compound & symmetry & system & method & remark & result \\
\hline
Cr₂FeRhN & P4/mmm & - & BEEF-vdW & - & N(E) within ~0.4 eV of EF 1.336 states/eV per atom; largest atomic spin magnetic moment 0.001 μB \\
Pt3Pd7 & P-1 & Au substituting for Pd (site 1 of 4), 1 in 21 & DFT (r2SCAN) & - & N(E) within ~0.4 eV of EF 1.554 states/eV per atom \\
La₁₀In₃Sb₃ & P6̄2m & - & v2-sregTM & - & N(E) within ~0.4 eV of EF 1.162 states/eV per atom \\
Mn₈Co₁₀NiPd & I4/mmm & - & BEEF-vdW & - & N(E) within ~0.4 eV of EF 1.075 states/eV per atom; electron spin polarization in an energy window around EF 27.60 %; largest atomic spin magnetic moment 2.794 μB \\
Y2GaSi2 & P4/mbm & - & OFR2 & - & N(E) within ~0.4 eV of EF 0.365 states/eV per atom \\
Mo₅B₂As & I4/mcm & - & hybrid DFT (HSE06) & - & N(E) within ~0.4 eV of EF 0.541 states/eV per atom \\
MgPtAl & Pnma & - & DFT (PBEsol) & - & N(E) within ~0.4 eV of EF 0.343 states/eV per atom \\
Hf₁₀PtSb₅ & C2 & - & SCAN+rVV10 & - & N(E) within ~0.4 eV of EF 0.606 states/eV per atom \\
IrCu₈ & I4/mmm & neutral antisite iridium on the copper sublattice (next to 11 Cu and 1 Ir), calculated in a cell of 27 atoms & vdW-DF2 & - & N(E) within ~0.4 eV of EF 0.542 states/eV per atom \\
TiNbCo₄Al₂ & P4̄m2 & tantalum replacing niobium, 1 of 4 replaced & SG4 & - & N(E) within ~0.4 eV of EF 0.826 states/eV per atom \\
Cu₅Sn & F4̄3m & neutral vacant copper site (6-fold site), calculated in a cell of 24 atoms & DFT (PBEsol) & - & N(E) within ~0.4 eV of EF 0.400 states/eV per atom \\
RhNi₂Al₃ & P4/mmm & silver replacing nickel, 1 of 8 replaced & optB88-vdW & - & N(E) within ~0.4 eV of EF 0.385 states/eV per atom \\
NbMoCN & P-6m2 & Sb substituting for Mo, 1 in 8 & DFT (r2SCAN) & - & N(E) within ~0.4 eV of EF 0.407 states/eV per atom \\
NiSn₂ & Fm3̄m & neutral interstitial tin, calculated in a cell of 24 atoms & optB88-vdW & doubtful & N(E) within ~0.4 eV of EF 0.511 states/eV per atom \\
VCo₃ & Pm3̄m & hafnium replacing vanadium, 1 of 8 replaced & DFT (PBEsol) & - & N(E) within ~0.4 eV of EF 1.072 states/eV per atom \\
CaAlSi & I4₁md & antimony replacing silicon, 1 of 10 replaced & hybrid DFT (HSE06) & - & N(E) within ~0.4 eV of EF 0.249 states/eV per atom \\
Nb₅V₂CN₆ & P3m1 & phosphorus replacing nitrogen (site 2 of 6), 16.7% P-doped & DFT (r2SCAN) & - & N(E) within ~0.4 eV of EF 0.317 states/eV per atom \\
SrAu11Cu & P-1 & neutral H interstitial, 26-atom cell & r2SCAN+D3(BJ)-ATM & - & N(E) within ~0.4 eV of EF 0.247 states/eV per atom \\
Cr4AgZnS8 & F-43m & V substituting for Cr, 25% V & DFT (PBEsol) & - & N(E) within ~0.4 eV of EF 0.413 states/eV per atom; electron spin polarization in an energy window around EF 88.33 %; cell spin magnetic moment 9.988 μB; largest atomic spin magnetic moment 2.686 μB \\
Cr₃C₂ & Cmcm & vanadium replacing chromium (site 1 of 2), 1 of 18 replaced & DFT (r2SCAN) & - & N(E) within ~0.4 eV of EF 0.728 states/eV per atom \\
BaCu & R3̄m & - & DFT-LDA & - & N(E) within ~0.4 eV of EF 0.777 states/eV per atom \\
Ti₂Ir₃Rh₃ & P6̄m2 & neutral antisite iridium on the rhodium sublattice, calculated in a cell of 24 atoms & HSEsol & - & N(E) within ~0.4 eV of EF 0.557 states/eV per atom \\
Mg₆IrZn & I4/mmm & tin replacing zinc, 1 of 9 replaced & optB86b-vdW & - & N(E) within ~0.4 eV of EF 0.329 states/eV per atom \\
YSc₄ & C2/m & neutral vacant scandium site, calculated in a cell of 30 atoms & DFT (PBEsol) & - & N(E) within ~0.4 eV of EF 1.742 states/eV per atom \\
Ba₂PdCuAl₆ & R3̄m & lanthanum replacing barium, 1 of 8 replaced & hybrid DFT (HSE06) & - & N(E) within ~0.4 eV of EF 0.256 states/eV per atom \\
BaAg₄Sb₂ & P4₂/mnm & - & DFT (PBEsol) & - & N(E) within ~0.4 eV of EF 0.255 states/eV per atom \\
La₅Al₂Sn & I4/mcm & neutral vacant lanthanum site (14-fold site), calculated in a cell of 32 atoms & DFT (r2SCAN) & - & N(E) within ~0.4 eV of EF 0.998 states/eV per atom \\
Y₂Pt₃PdGe₄ & P4̄m2 & - & rev-vdW-DF2 & - & N(E) within ~0.4 eV of EF 0.493 states/eV per atom \\
Ti₆C₅O & C2/m & neutral vacant titanium site (site 1 of 2), calculated in a cell of 36 atoms & DFT (r2SCAN) & - & N(E) within ~0.4 eV of EF 0.205 states/eV per atom \\
MnFe₂PtPd₂ & P1̄ & - & BEEF-vdW & - & N(E) within ~0.4 eV of EF 0.750 states/eV per atom; electron spin polarization in an energy window around EF -44.64 %; largest atomic spin magnetic moment 3.688 μB \\
ordered Hf₀.₃₇₅Zr₀.₆₂₅N & P1̄ & - & DFT (r2SCAN) & - & N(E) within ~0.4 eV of EF 0.301 states/eV per atom \\
Ba2PdCuP2 & P-6m2 & neutral O interstitial, 24-atom cell & N12 & - & N(E) within ~0.4 eV of EF 0.256 states/eV per atom \\